Calculated properties

r2SCAN predicts that Pt substituting for In in Pd3In [Pm-3m] (12.5% Pt) has a lattice constant a of 3.994 Å, a mean distance from the doped site to its 12 nearest neighbours of 2.800 Å and a change in volume per atom of -0.875 %.

r2SCAN predicts that Hf4SiN2 [Cmcm] has a lattice constant a of 3.368 Å, a lattice constant b of 10.81 Å and a lattice constant c of 11.28 Å.

r2SCAN predicts that Ge substituting for Sb (site 1 of 3) in In2Al2PSb3 [Pm] (1 in 12) has a lattice constant a of 7.497 Å, a lattice constant b of 4.322 Å, a lattice constant c of 7.622 Å, a mean distance from the doped site to its 4 nearest neighbours of 2.558 Å and a change in volume per atom of -1.625 %.

r2SCAN predicts that the Cu-Zn compound Cu7Zn [Fm-3m, #225] has a lattice constant a of 7.201 Å.